{"compound": "K2TlI3", "space_group": "Immm", "method": "r2SCAN", "direction-averaged optical dielectric constant": 3.428, "isotropically averaged refractive index n(λ → ∞)": 1.852}